- Ga2ScAlO6 (space group R3), R3 order with 12% unlike pairs: DFT-PBEsol formation energy -2.6 eV per atom
- Nb3HfSi4 (space group Pmmn, no. 59): DFT-r2SCAN (remark: doubtful: it includes the strain energy of another functional's geometry) formation energy -0.4 eV per atom